Calculated properties

At the r2SCAN+rVV10 level, the reaction Si-H* + SiH2Cl2 → Si-SiH2Cl* + HCl (ligand exchange on a hydrogen-ended surface) on H:Si0.5Ge0.5(100)-2×1 (two H per dimer, one on each atom) (surface supercell of 1.22 nm²) (remark: not checked against measurements; one random arrangement of the alloy) shows a transition-state energy relative to the adsorbed state of 1.85 eV, an ETS relative to separated reactants of 1.56 eV, a backward barrier from the adsorbed products of 1.11 eV and an energetic span δE, max(Ej − Ei) with state j after state i, desorption included of 1.85 eV.
According to rev-vdW-DF2//r2SCAN+rVV10, the etch step CF4(g) → CF3 (on 1 Ni and 1 O) + F (on 1 Ni) (CF4 breaking its C-F bond) on NiO(100) at zero adsorbate coverage (cell area 1.38 nm²) (remark: not checked against measurements; its electronic state is in doubt; no Hubbard U) has a ΔE‡ relative to the adsorbed state of 2.11 eV, a transition state energy with respect to the separated reactants of 1.94 eV, a reverse barrier of 2.14 eV and a highest overall barrier between any state and a later state on the energy profile of 2.11 eV.
At the r2SCAN+rVV10 level, the reaction N-H* + ZrCp(NMe2)3 → N-Zr(C5H5)(NMe2)2* + HNMe2 (first ligand exchange) on AlN(10-10) surface with every top-layer Al capped by one NH2 and every top-layer N capped by one H (surface supercell of 0.93 nm²) (remark: this method missed its lab check on barriers) shows a transition-state energy relative to the adsorbed state of 0.93 eV, an ETS relative to separated reactants of -0.01 eV and a backward barrier from the adsorbed products of 0.22 eV.
According to r2SCAN+rVV10, the ligand transfer F* + SiCl4 → Cl* + SiFCl3, which hands Cl to a top Al atom (originally bonded to 2 O and 2 F) on fluorinated α-Al2O3(0001), with 10.2 F per nm² (1.37 nm² cell) (remark: this method missed its lab check on barriers; the starting site has a lower form) has a ΔE‡ relative to the adsorbed state of 0.49 eV, a transition state energy with respect to the separated reactants of 0.10 eV, a backward barrier from the adsorbed product state of 0.98 eV and a highest overall barrier between any state and a later state, with the desorption step counted of 0.53 eV.
At the rev-vdW-DF2//r2SCAN+rVV10 level, the reaction O-H* + SiMe3(NHSiMe3) → O-SiMe3* + SiMe3(NH2) (SiMe3(NHSiMe3) = hexamethyldisilazane) on methylated amorphous SiO2 with 2.8 × 10¹⁴ Si-CH3/cm² and 1.4 × 10¹⁴ OH/cm² (SiOCH model) (supercell area of 1.45 nm²) (remark: r2SCAN+rVV10 missed its lab check on barriers; one patch of a glass that a learned potential made; the slab may have a lower form) shows a ΔE‡ (from the adsorbed state) of 0.75 eV and an ETS relative to the separated reactants of -0.20 eV.
According to HSE06-D3(BJ)//r2SCAN+rVV10, the etch step (*Si)SiH2(OH) + HF(g) + H2O(g) → *SiH + H2O(g) + SiH2F(OH)(g) (HF breaking the last Si-Si back bond, with H2O as the proton's relay) on Si(111), with one H on each top Si atom (1.15 nm² cell) (remark: r2SCAN+rVV10 missed its lab check on barriers) has a ΔE‡ relative to the adsorbed state of 1.34 eV, a transition state energy with respect to the separated reactants of 0.43 eV and a backward barrier from the adsorbed product state of 1.91 eV.
According to HSE06-D3(BJ)//r2SCAN+rVV10, the reaction O-H* + O-Hf(NEtMe)3* → (O)2Hf(NEtMe)2* + HNEtMe (later ligand exchange; following O-H* + Hf(NEtMe)4 → O-Hf(NEtMe)3* + HNEtMe; the grafted Hf is bonded to two O of the surface) on hydroxylated m-ZrO2(-111) (4.5 bridging OH nm⁻²) (surface supercell of 1.33 nm²) (remark: r2SCAN+rVV10 missed its lab check on barriers) has an activation barrier of 1.22 eV and a backward barrier from the adsorbed products of 0.28 eV.
According to r2SCAN+rVV10, the reaction N-H* + GaMe3 → N-GaMe2* + CH4 (first ligand exchange) on GaN(10-10) surface with every top-layer Ga capped by one NH2 and every top-layer N capped by one H (surface supercell of 0.99 nm²) (remark: this method missed its lab check on barriers; a higher saddle may lie on the way) has a transition-state energy relative to the adsorbed state of 1.43 eV, an ETS relative to separated reactants of 0.24 eV, a backward barrier from the adsorbed products of 1.81 eV and an energetic span δE, max(Ej − Ei) with state j after state i, desorption included of 1.43 eV.
At the r2SCAN+rVV10 level, the reaction Ge2H6(g) + H* → GeH3* + GeH4(g) (exchange with a surface group; the molecule's Ge atom gives one of its own H atoms to the leaving group, and takes the surface's) at a surface Si atom on hydrogen-covered silicon (001)-2×1 surface with a single subsurface carbon atom immediately under the reacting site (surface supercell of 2.36 nm²) (remark: not checked against measurements) shows a transition-state energy relative to the adsorbed state of 1.58 eV, an ETS relative to separated reactants of 1.24 eV, a backward barrier from the adsorbed products of 1.50 eV and an energetic span δE, max(Ej − Ei) with state j after state i, desorption included of 1.58 eV.
At the HSE06-D3(BJ)//r2SCAN+rVV10 level, the reaction O-H* + SiH2Cl2 → O-SiH2Cl* + HCl (first ligand exchange) on hexagonal wurtzite ZnO(0001) surface hydroxylated with 5.6 bridge-bonded OH per nm² (surface supercell of 1.08 nm²) (remark: r2SCAN+rVV10 missed its lab check on barriers; a more strongly bound state lies off this path; the polar slab has an unscreened field; the products lie above the transition state; the saddle covers only part of the step) shows a transition-state energy relative to the adsorbed state of 0.38 eV.
At the HSE06-D3(BJ)//r2SCAN+rVV10 level, the reaction O-H* + MoO2Cl2 → O-MoO2Cl* + HCl on hydroxylated monoclinic HfO2(-111) surface with 2.3 terminal and 2.3 bridging OH groups per nm² (supercell area of 1.31 nm²) (remark: r2SCAN+rVV10 missed its lab check on barriers; a lower path may exist) shows a ΔE‡ (from the adsorbed state) of 0.45 eV and an ETS relative to the separated reactants of -1.99 eV.
According to optB88-vdW//r2SCAN+rVV10, the reaction RuCp2 → Ru(C5H5)* + C5H5* (RuCp2 = bis(cyclopentadienyl)ruthenium) on clean (110)-oriented NiAl surface (supercell area of 0.92 nm²) (remark: r2SCAN+rVV10 missed its lab check on barriers; a higher saddle may lie on the way; a lower path may exist; other bonds change too; the saddle covers only part of the step) has a ΔE‡ (from the adsorbed state) of 1.71 eV and an ETS relative to the separated reactants of 1.00 eV.
According to ωB97M-V//r2SCAN+rVV10, the reaction N-H* + AlMe2(OiPr) → N-AlMe(OiPr)* + CH4 (first ligand exchange) on β-Si3N4(0001) with mixed NH2 (6.0 per nm²) and NH (6.0 per nm²) termination (surface supercell of 1.50 nm²) (remark: r2SCAN+rVV10 missed its lab check on barriers) has a transition-state energy relative to the adsorbed state of 1.56 eV, an ETS relative to separated reactants of -0.26 eV and a backward barrier from the adsorbed products of 1.43 eV.
According to rev-vdW-DF2//r2SCAN+rVV10, the reaction O-H* + AlMe2(OiPr) → O-AlMe(OiPr)* + CH4 (first ligand exchange) on a-Ta2O5 with 4.7 OH/nm² (surface supercell of 1.27 nm²) (remark: r2SCAN+rVV10 missed its lab check on barriers; one patch of a glass that a learned potential made; the saddle covers only part of the step) has a transition-state energy relative to the adsorbed state of 0.57 eV, an ETS relative to separated reactants of -1.68 eV and a backward barrier from the adsorbed products of 1.74 eV.
At the r2SCAN+rVV10 level, the etch step *PtF3 + *F → PtF4(g) (the Pt is an adatom, and takes F from the terrace) on Pt(111) with 0.9 F per nm² on its terrace (1.07 nm² cell) (remark: not checked against measurements; its electronic state is in doubt) shows an activation barrier of 0.61 eV and a backward barrier from the adsorbed product state of 0.72 eV.
According to HSE06-D3(BJ)//r2SCAN+rVV10, the reaction InCH3(g) + H* → InH(CH3)* (insertion in a surface bond) at a surface P atom on H-covered InP(001)-2×2 (one hydrogen atom per dimer, 1.39 nm² surface cell) (remark: not checked against measurements; a lower path may exist) has a transition-state energy relative to the adsorbed state of 0.87 eV, an ETS relative to separated reactants of -0.09 eV and a reverse barrier of 1.25 eV.